Simulation summary

[r2SCAN] Ho3ScBe4Si4 (P-3m1): mean energy of a set of vacancies = 2.58 eV
[r2SCAN] Co2Sn3 (C2/c): mean energy of a set of vacancies = 1.33 eV
[r2SCAN] Ti3V2Si3 (P63/mcm): mean energy of a set of vacancies = 2.83 eV
[r2SCAN] NbGe2 (I4/mmm): mean energy of a set of vacancies = 2.72 eV
[r²SCAN+rVV10] ThBi2 (Pnma): mean energy of a set of vacancies = 1.43 eV
[r2SCAN] BaAg3Al2 (Cmcm): mean energy of a set of vacancies = 1.15 eV
[r2SCAN] orthorhombic PtGe: mean energy of a set of vacancies = 0.59 eV
[r2SCAN] Sc4Cu7Be (P-3m1): mean energy of a set of vacancies = 1.19 eV
[r2SCAN] Ru3ZnAl5 (Fdd2): mean energy of a set of vacancies = 2.13 eV
[r²SCAN+rVV10] Pt7AuSb16 (R-3): mean energy of a set of vacancies = 2.13 eV
[r2SCAN] Hf2MoSi2 (P4/mbm): mean energy of a set of vacancies = 2.83 eV
[r2SCAN] WRe2Rh3 (P2/c): mean energy of a set of vacancies = 3.06 eV
[r2SCAN] Er6Cu2Al (Immm): mean energy of a set of vacancies = 1.50 eV
[r2SCAN] Zr4Mn5Ni3 (Amm2): mean energy of a set of vacancies = 2.03 eV
[r2SCAN] Ti5Ta2Re3Ni2Cu6 (P4/mmm): mean energy of a set of vacancies = 2.04 eV
[r2SCAN] ordered YGe0.125Si0.875 (C2): mean energy of a set of vacancies = 2.01 eV
[r2SCAN] YSi (Cmcm): mean energy of a set of vacancies = 1.92 eV
[r2SCAN] CaIrGe3 (I4mm): mean energy of a set of vacancies = 1.63 eV
[r2SCAN] MnIr3 (P63/mmc): mean energy of a set of vacancies = 1.83 eV
[r²SCAN+rVV10] ZrBi2 (Pnnm): mean energy of a set of vacancies = 1.18 eV
[r2SCAN] Hf2TaGe2 (P4/mbm): mean energy of a set of vacancies = 2.75 eV
[r2SCAN] Sc2WAl3 (R-3m): mean energy of a set of vacancies = 2.44 eV
[r2SCAN] HfNi (Pnma): mean energy of a set of vacancies = 2.17 eV
[r2SCAN] ZrNbCu2GeSi (I4mm): mean energy of a set of vacancies = 2.08 eV
[r2SCAN] Y5In4 (Pnma): mean energy of a set of vacancies = 1.32 eV
[r2SCAN] ordered Ta0.5Nb1.5CoSi2 (Pmm2): mean energy of a set of vacancies = 2.30 eV
[r2SCAN] ScCu2Al (Fm-3m): mean energy of a set of vacancies = 0.80 eV
[r2SCAN] ScTaGe (P4/nmm): mean energy of a set of vacancies = 2.47 eV
[r2SCAN] Ti2MnCo3 (R-3m): mean energy of a set of vacancies = 2.19 eV
[r2SCAN] AuIn2 (Fm-3m): mean energy of a set of vacancies = 0.74 eV
[r2SCAN] Sc2Re3Al (P63/mmc): mean energy of a set of vacancies = 3.16 eV
[r2SCAN] ZrAg3 (I4/mmm): mean energy of a set of vacancies = 0.98 eV